Computed values

Calculations on TlInNP (space group R3m) (at a pressure of 3 GPa) with LDA yield a V/N of 20 Å^3/atom.
With LDA, we obtain for hcp Ru ((0001)-plane biaxial strain: -1%) a DOS near E<sub>F</sub> (about ±0.2 eV) of 0.753 states/eV per atom and an average Fermi velocity of 7.159 10⁵ m/s.
With PBE, we obtain for K<sub>2</sub>AgAlCl<sub>6</sub> (space group Fm-3m) a V/N of 26 Å^3/atom.
With PBE, we obtain for HfNbC<sub>2</sub> (space group P4/mmm) ((001)-plane biaxial strain: +3%) a calculated bandgap of 0.0 eV.
With SevenNet-l3i5 (machine-learned potential), we obtain for InGa<sub>2</sub>P<sub>3</sub> (space group P3m1) (at a pressure of 8 GPa) a V/N of 20 Å^3/atom.
With PBE, we obtain for 4H-SiC (space group P6<sub>3</sub>mc) (at a pressure of 15 GPa) a low-frequency dielectric constant of 10. Experiment gives SiC (4H, P63mc) at ambient pressure a static permittivity of 9.66 (300 K).
Calculations on CaSnHf<sub>2</sub>O<sub>6</sub> (space group P4/mmm) with SevenNet-l3i5 (machine-learned potential) yield an arithmetic mean of the Voigt and Reuss shear moduli of 80.86 GPa, a VRH Young's modulus of 208.8 GPa, an elastic constant C<sub>11</sub> of 337.2 GPa, an elastic constant C<sub>12</sub> of 82.03 GPa, an elastic constant C<sub>13</sub> of 82.34 GPa and an elastic constant C<sub>33</sub> of 330.5 GPa.
With MACE-MPA-0 (machine-learned potential), we obtain for La<sub>2</sub>NiAlO<sub>6</sub> (space group P4/mmm) a V/N of 11 Å^3/atom.